We ran ωB97M-V//ωB97X-D3(BJ) on the gas-phase dissociation VMe → V + CH3 (remark: not checked against measurements; a ground state's spin is unsure) and found that its bond cleavage energy at 0 K is 2.22 eV. When a C atom (in C2H6N; bonded to 3 H and N; one of 2 alike) of reacted Sn(NMe2)4 (split into C6H18N3Sn (on Ir) and C2H6N (on Ir)) on bare Ir(111) surface (surface concentration Γ = 0.98 nm⁻²) is calculated with r2SCAN on r2SCAN+rVV10 geometries (remark: other products may be lower), the Q_Bader of C (ground state) is 0.34 e, the final-state Bader charge of C, including the core-hole charge is -0.74 e and the number of electrons gained by the adsorbate on core-hole formation from Bader analysis, which overestimates the charge transfer is 0.69. When an O atom (bonded to 3 Ga; 2.55 Å from the defect) at interstitial H (charge -1; as H on metal; nearest metals Ga at 1.6 Å, Ga at 2.0 Å, Ga at 2.8 Å, In at 3.2 Å and In at 3.2 Å) in amorphous In-Ga oxide (In:Ga = 1:1) is calculated with HSE06 on r2SCAN geometries (remark: such values missed their lab check; a learned potential made the glass; usually not the lowest form at this charge), the ¹⁷O quadrupolar coupling constant C_Q is 4.56 MHz. When aluminum (110) surface, bare before adsorption, with 13.3 × 10¹⁴ O atoms/cm² adsorbed (cell area 0.90 nm²) is calculated with r2SCAN+rVV10 (remark: a rebuilt layer, which a real surface needn't reach), the average Bader charge of added O bonded to 3 Al, at least one of which lies more than 0.6 Å above it is -1.78 e and the mean bonded O–Al interatomic distance for introduced oxygen (coordinated by 3 Al, at least one exceeding its height by more than 0.6 Å) is 1.804 angstrom. We ran PBE0-D3(BJ)/SMD//B3LYP-D4 with no outer waters on the aqueous equilibrium [Ni(H2O)6]²⁺ + C2H4O7P2⁴⁻ ⇌ [Ni(C2H4O7P2)(H2O)4]²⁻ + 2 H2O (ligand, in any protonation state: 1-hydroxyethane-1,1-diphosphonate) (remark: the same calculation in ωB97M-V/SMD missed its lab check; the method's mean absolute error on like measurements is 8.8 log units) and found that its log10 of the complex formation constant at 25 °C is 31.2. When the product complex of the gas-phase ligand exchange Ir(acac)(cod) + BH3 → IrH(cod) + BH2OC(CH3)(CHC(CH3)(O)) (singlet; acac: acetylacetonate, cod: 1,5-cyclooctadiene) is calculated with PBE0-D3(BJ)//ωB97X-D3(BJ) (remark: not checked against measurements), the H − H(separated reactants) at 298 K is -160.8 kJ mol⁻¹. When the reaction AsH3(g) → AsH2* + H* (dissociative adsorption) at two neighbouring rebonded atoms at a step's foot (bare Ge and bare Ge) on otherwise H-covered Si(001)-2×1 with rebonded SB steps (4.73 nm² cell) is calculated with rev-vdW-DF2//r2SCAN+rVV10 (remark: r2SCAN+rVV10 missed its lab check on barriers), the activation energy from the adsorbed state is 0.15 eV, the transition state energy with respect to the isolated reactants is -0.63 eV and the reverse reaction barrier is 1.41 eV. We ran DFT-r2SCAN on Ga0.75Sc0.25N (wurtzite), B content 4.17% of cation sites (0 GPa, Ga34Sc12B2N48 quasirandom supercell, single configuration) (remark: not checked against measurements) and found that its lattice parameter a is 3.249 angstrom and its lattice constant c is 5.159 angstrom. We ran LAK on r2SCAN geometries on a Zn atom (neighbours O at 1.82, 1.93 and 2.02 Å; nearest metal Zn at 2.54 Å; 3.91 Å from the defect) at an O vacancy holding one H (charge 0; as H on metal; the missing O was bonded to 3 In and 1 Ga; nearest metals Ga at 1.9 Å, In at 2.6 Å, In at 2.6 Å, In at 3.2 Å and Ga at 3.2 Å) in InGaZnO4 (amorphous, low density, 5.53 g/cm³) (remark: a learned potential made the glass; this form is never the stable one in HSE06) and found that its integrated s spin density within the atom's PAW sphere is 0.028 electrons, its p component of the local spin magnetization in the PAW sphere is 0.055 electrons and its net spin of d character in the atom's projector augmented-wave sphere is 0.023 electrons. We ran PBEsol ΔSCF on HSE06 geometries on a Si atom (bonded to 4 O at 1.53 to 1.69 Å; 1.5 Å from the defect's centre; 3.0 Å into the amorphous SiO2 from the interface) at an O dangling bond (backed by one Si) (charge -1; 3.6 Å into the amorphous SiO2 from the interface) in a stack of model 2 of the SiO2/Si(110) interface (remark: atoms' shifts narrowly missed their lab check; one small model of the interface; the frozen core made Si's shifts 12% too large in test molecules; includes this model's interface dipole) and found that its binding-energy shift of the Si 2p photoemission line from its mean position in the defect-free Si interior is 0.96 eV, its initial-state (IS) core-level shift ΔE_IS of Si 2p, with the mean binding energy inside the defect-free silicon taken as zero is -1.14 eV and its ΔBE(Si 2p), final-state term, w.r.t. mean line inside defect-free Si is 2.10 eV. When migration of the nitrogen interstitial in tetragonal AlTi (space group P4/mmm, No. 123) (1 bar N2 atmosphere, fastest transport direction, lying in the (001) plane, ideal dilute solution assumed, compound formation excluded) is calculated with PBEsol + harmonic transition-state theory on rescaled r2SCAN geometries and vibrations (remark: not checked against measurements; run without spin, though r2SCAN would give the crystal moments; reaching this path from the most stable site may cost more; beyond the dilute limit, so only a formal value), the base-10 logarithm of the permeability in atoms per meter per second at 100 °C is 21.8, the base-10 logarithm of the permeability in atoms per meter per second at 400 °C is 20.0 and the base-10 logarithm of the permeability in atoms per meter per second at 800 °C is 19.2. When the dissociation of Zn(GeH3)Cl into Zn(GeH3) and Cl in the gas phase is calculated with B2GP-PLYP-D3(BJ)//ωB97X-D3(BJ) (remark: not checked against measurements), the bond cleavage energy at 0 K is 4.48 eV. We ran RPBE on rescaled r2SCAN geometries on an excess fluorine atom in a-WSi2 (averaged over supercells, no ZPE correction) (remark: not checked against measurements; a cell of the glass isn't fully settled; an unconverged hop may be higher; for H in metallic glasses such barriers are mostly above the measured ones; a learned potential made the glass) and found that its E_a for permeation from F2(g) per atom is 0.06 eV. We ran transition-state theory on RPBE//r2SCAN+rVV10 on the reaction SiCl4(g) → SiCl3* + Cl* (dissociative adsorption) at two bonded surface atoms (bare Ge and bare Ge) on otherwise H-passivated Ge(110) surface (surface supercell of 1.36 nm²) (remark: r2SCAN+rVV10 missed its lab check on barriers) and found that its log10 of the gas-surface reaction rate in s⁻¹ per free site at a reactant gas pressure of 1 Torr and 300 °C is -9.4, its log10 of the gas-surface reaction rate in s⁻¹ per free site at a reactant gas pressure of 1 Torr and 400 °C is -7.8 and its log10 of the gas-surface reaction rate in s⁻¹ per free site at a reactant gas pressure of 1 Torr and 500 °C is -6.6. When an O atom (bonded to 3 In and 1 Zn at 1.91 to 2.21 Å) in amorphous InZnO_x (In/Zn = 2/1) (non-defective cell, melt-quench realization 2) is calculated with LAK on r2SCAN geometries (remark: such values missed their lab check; a learned potential made the glass), the ¹⁷O quadrupolar coupling constant C_Q is 3.06 MHz. We ran ωB97M-V//ωB97X-D3(BJ) on the gas-phase dissociative electron attachment e⁻ + BCl2(NCO) → BCl2⁻ + NCO (remark: not checked against measurements) and found that its thermochemical threshold at 0 K is 4.32 eV. When the aqueous cleavage of the Si-O bond of Si(OH)2-O in the ring Si(OH)2O(SiH2O) (a cluster model of strained SiO2) by F⁻ (3 added explicit waters, c(etchant) = 1 mol/L, along the associative path) is calculated with ωB97M-V/C-PCM//B3LYP-D4 (remark: this method missed its lab check), the Gibbs free energy of activation ΔG‡ at 25 °C for the greatest climb from the reactants or any previously reached minimum is 19.3 kJ mol⁻¹ and the log10 of the pseudo-first-order Eyring rate constant per bond in s⁻¹ at 25 °C and 1 mol/L etchant is 9.4. We ran TASK on r2SCAN geometries on InAs (space group F-43m) doped with 5.6×10²⁰ cm⁻³ Tl occupying 3.12% of the In sublattice (periodic impurity array (q = 0), undoped r2SCAN+rVV10 latt. params., w/o SOC) (remark: not checked against measurements) and found that its change in VBM energy due to doping, with the host atom cores as reference is 0.015 eV, its band-unfolding weight of the VBM state is 100 %, its Tl contribution to the valence band maximum is 1.0 %, its dopant-induced CB edge shift (host-core reference) is -0.059 eV, its remaining spectral weight at the bottom of the conduction band is 98 % and its percentage contribution of thallium to the conduction band minimum (CBM) is 3.8 %. When the band of the antisymmetric Si-N stretch of NH bonded to two Si (one mode per cell) on β-Si3N4(0001) with surface densities of 6.0 nm⁻² for OH and 6.0 nm⁻² for NH (simulation cell of 1.5 nm²) is calculated with r2SCAN+rVV10 (remark: less sure, as it couples to atoms that were held), the proportion of the band due to the named motion is 55 %. When the reaction MoOF4 → MoOF3* + F* on a-TiO2 slab with 4.1 surface OH per nm² (supercell area of 1.46 nm²) is calculated with optB88-vdW//r2SCAN+rVV10 (remark: r2SCAN+rVV10 missed its lab check on barriers; a lower path may exist; one patch of a glass that a learned potential made), the activation barrier from the adsorbed state is 0.62 eV and the TS energy relative to separated reactants is -0.67 eV. When CF3COOH on an amorphous Si2N2O substrate functionalized with NH2 (1.7/nm²), OH (3.4/nm²) and NH (3.4/nm²) (coverage 0.85 per nm², reacted: 1 of its O on 1 Si, 1 of its C on 1 N, inserted into a surface bond, and in the surface 1 Si-N bond opened) is calculated with r2SCAN+rVV10 (remark: not checked against measurements; one small patch, and a learned potential made the glass; the surface is metastable, as it has a lower form; other products may be lower), the ΔE_ads, reactive, from the gas phase (exothermic < 0) is -1.39 eV. We ran r2SCAN+rVV10 on the 9-cation-layer rutile (P42/mnm) GeO2(001) slab in vacuum (adsorbate-free) (remark: the same calculation in HSE06 missed its lab check; the k-mesh can miss a band edge) and found that its IE from the bulk valence band edge (two-face mean) is 7.11 eV. We ran transition-state theory on r2SCAN-D4//PBE0-D3(BJ) on the gas-phase reaction Se(OtBu)2 + H2O → Se(OH)(OtBu) + tBuOH (remark: not checked against measurements; the barrier from the reactants' complex may be much higher) and found that its log10 of the pseudo-first-order rate constant in s⁻¹ at 100 Pa of co-reactant and 200 °C is -10.5, its log10 of the pseudo-first-order rate constant in s⁻¹ at 100 Pa of co-reactant and 300 °C is -8.3 and its log10 of the pseudo-first-order rate constant in s⁻¹ at 100 Pa of co-reactant and 400 °C is -6.7. When initially bare Si(100), with buckled dimers (p(2×2)), after adsorbing 6.8 Br per nm² (1.18 nm² cell) is calculated with rev-vdW-DF2//r2SCAN+rVV10 (remark: r2SCAN+rVV10 missed its lab check on level shifts), the vacuum potential energy step change from the unmodified surface, relative to the deep-slab potential is 0.44 eV. We ran transition-state theory on ωB97M(2)//PBE0-D3(BJ) on the gas-phase reaction TiCp2Me2 + NH3 → TiCp2Me(NH2) + CH4 (remark: not checked against measurements; the barrier from the reactants' complex may be much higher) and found that its log10 of the pseudo-first-order rate constant in s⁻¹ at 100 Pa of co-reactant and 200 °C is -12.2, its log10 of the pseudo-first-order rate constant in s⁻¹ at 100 Pa of co-reactant and 300 °C is -9.7 and its log10 of the pseudo-first-order rate constant in s⁻¹ at 100 Pa of co-reactant and 400 °C is -7.9. We ran HSE06 on r2SCAN geometries on an O atom (bonded to 1 In, 1 Ga and 1 Zn; 3.03 Å from the defect) at an O vacancy (charge +2; the missing O was bonded to 2 In and 1 Ga; nearest metals In at 2.2 Å, Ga at 2.9 Å, Zn at 3.2 Å, In at 3.4 Å and Ga at 3.8 Å) in amorphous In-Ga-Zn-O (In:Ga:Zn = 2:1:1) (remark: such values missed their lab check; a learned potential made the glass) and found that its ¹⁷O quadrupolar coupling constant C_Q is -4.33 MHz. We ran PBEsol ΔSCF on HSE06 geometries on a Si atom (bonded to 4 O at 1.58 to 1.66 Å; 4.4 Å from the defect's centre; 2.4 Å into the amorphous SiO2 from the interface at the N face (000-1) of GaN) at interstitial H (charge -1; 4.0 Å into the amorphous SiO2 from the interface at the N face (000-1) of GaN) in a stack of GaN with SiO2 films on its polar faces (remark: atoms' shifts narrowly missed their lab check; one small model of the interface; atoms move off their sites; the frozen core made Si's shifts 12% too large in test molecules) and found that its final-state term of ΔE_B(Si 2p) relative to the same atom in the defect-free model is 0.02 eV. When a neutral Ge atom on In's site in clean mixed-dimer InP(001)-(2×4) surface (surface supercell of 2.77 nm²) is calculated with r2SCAN+rVV10, the average germanium–host bond length in the first atomic layer of the surface is 2.59 angstrom, the mean length of the Ge atom's bonds to the host (in the second atomic layer (a fourfold site next to one cation)) is 2.53 Å, the mean length of the Ge atom's bonds to the host (in the second atomic layer (a fourfold site next to two cations)) is 2.60 Å, the mean length of the Ge atom's bonds to the host (in the second atomic layer (a threefold site next to one cation)) is 2.55 Å, the mean length of the Ge atom's bonds to the host (in the fourth atomic layer) is 2.36 Å and the average Ge–host bond length for Ge in the sixth atomic layer is 2.38 angstrom. We ran r2SCAN-D4//ωB97X-D3(BJ) on the gas-phase ion-pair dissociation e⁻ + WSF → WF⁺ + S⁻ + e⁻ (remark: not checked against measurements) and found that its thermochemical threshold at 0 K is 11.75 eV. We ran binary-encounter-Bethe (BEB) theory on Hartree-Fock orbitals with an ωB97M-V threshold on gaseous ZrHCl (name: chlorohydridozirconium) (remark: not checked against measurements; Hartree-Fock's electronic state may differ from DFT's) and found that its σ_ion (total, electron impact, 50 eV) is 8.94 Å², its σ_ion (total, electron impact, 70 eV) is 9.00 Å², its σ_ion (total, electron impact, 100 eV) is 8.45 Å², its σ_ion (total, electron impact, 200 eV) is 6.40 Å², its σ_ion (total, electron impact, 500 eV) is 3.64 Å² and its σ_ion (total, electron impact, 1000 eV) is 2.18 Å². We ran DFT-PBEsol on wurtzite GaN with Li on 12.5% of the cation sites and Ta on 12.5% of the cation sites (stress-free, one quasi-random Ga36Li6Ta6N48 cell) (remark: not checked against measurements; the gap is narrow, which makes responses unsure) and found that its c-axis longitudinal acoustic velocity with piezoelectric stiffening is 5.70 km s⁻¹. We ran r2SCAN+rVV10//rev-vdW-DF2 on SiIN(C(CH3)(NCH3))(CH3) adsorbed on Sc/Si-terminated ScSi(010) (axes c < a < b) (remark: the same calculation in rev-vdW-DF2 missed its lab check; the program warned about an electronic state; some starts fell apart, so it may be short-lived) and found that its formation energy relative to CH4(g), NH3(g), SiH4(g), HI(g) and H2(g) is 1.61 eV.